Calculations on AgCo3CuAl3 (P4mm) with MACE-MPA-0 (machine-learned potential) (remark: without LO-TO splitting) yield a maximum zone-center phonon frequency (no LO-TO splitting) of 342 cm-1. With PET-MAD-S 1.6 (machine-learned potential), we obtain for Rb2Cd2PBi (P4mm) a single-crystal elastic constant C44 of 11.82 GPa, a Poisson's ratio (Hill) of 0.241, a polycrystalline longitudinal elastic wave velocity vl of 2.752 km/s, a transverse elastic wave velocity in the polycrystal of 1.608 km/s and a θD from the mean sound velocity of 167.8 K. With PBEsol, we obtain for PbCdSe2 (P3m1) a minimum optical phonon frequency ω_min at the Γ point (imaginary modes negative) of 11.60 cm-1. Calculations on Ir3Ge (Fm-3m) with PBEsol yield a crystallographic density Dx of 18.53 g/cc, a ⟨dNN⟩ of 2.663 Å, an a-axis lattice constant of 6.151 Å and an average of the 8 shortest interatomic distances from the Ir site of 2.663 Å. With AM05, we obtain for CeLi2In (Fm-3m) a calculated band gap of 0.0 eV. With PET-OMat-S (machine-learned potential), we obtain for Ca2CoPt3 (C2/m) a volume per atom of 18 Å³/atom. With PBE0, we obtain for Y3GaSe4S2 (P1) a calculated band gap of 3.2 eV. Calculations on Bi2Si2O7 (C2/m) (+0.5% biaxial strain in the (001) plane) with DD-r2SCANH yield a calculated band gap of 4.3 eV. With PET-MAD-S 1.6 (machine-learned potential), we obtain for ScSnN (P-6m2) (remark: without LO-TO splitting) a maximum zone-center phonon frequency (no LO-TO splitting) of 516 cm-1. Calculations on a sheet of HfSn2S6 with PBEsol yield a calculated band gap of 1.0 eV. With TM, we obtain for ZrPt2Se6 (C2/m) (+1.2% biaxial strain in the (001) plane) an electron effective mass m* of 0.66 m_e. With PET-OMat-S (machine-learned potential), we obtain for KRbCd2Sb2Cl12 (C2) a formation enthalpy of -1.4 eV per atom. Calculations on C6H3Cl3 (C2/c) with rVV10 yield a mh* (harmonic average over directions) of 1.825 m_e. With r2SCAN, we obtain for SrSb4 (P21/c) a K0 of 27 GPa. With vdW-DF, we obtain for K3AsP2 (C2/c) (+1.6% uniaxial strain along [100]) an E_strain of 0.440 meV/atom and a uniaxial stress (tension positive) of 0.260 GPa. Calculations on Zr2MoC2 (P-6m2) with HSE06 yield a calculated band gap of 0.0 eV. With PBEsol+DMFT, we obtain for Sr2PtNiO6 (R-3) a highest long-lived on-site d-electron moment in the paramagnetic (PM) phase of 0.276 Bohr magnetons and a largest instantaneous d-shell moment m_inst of 1.292 Bohr magnetons. Calculations on ScIn2Al2N5 (R3m) (R3m configuration, 30% heteroatomic pairs) with r2SCAN yield a crystallographic density Dx of 4.984 g/cc, a ⟨dNN⟩ of 1.995 Å, an a-axis lattice constant of 3.337 Å and a cell parameter along the c axis of 82.64 Å. With LDA, we obtain for orthorhombic NiGe (Pnma) (under biaxial strain of +2% in the (001) plane) a DOS near EF (about ±0.2 eV) of 0.289 states/eV per atom. Calculations on HfW2Se8 (P-3m1) with LDA yield a volume per atom of 27 Å³/atom. Calculations on Cs2PdCdBr6 (I4/mmm) with DD-r2SCANH yield a calculated Eg (direct) of 2.454 eV and a median optical transition energy of 7.690 eV. With SevenNet-0 (machine-learned potential), we obtain for Fe2Co3Pt4 (C2/m) a volume per atom of 13 Å³/atom. Calculations on Ru5Pt4Mn (P4/mmm) with PBEsol (remark: not the ground state; doubtful) yield a crystallographic density Dx of 16.25 g/cc, a ⟨dNN⟩ of 2.633 Å, an a-axis lattice constant of 2.680 Å, a cell parameter along the c axis of 19.06 Å and an average of the 12 shortest interatomic distances from the Ru site of 2.687 Å. Calculations on KAuCdS2 (P2/c) with PET-MAD-S 1.6 (machine-learned potential) yield a volume per atom of 26 Å³/atom.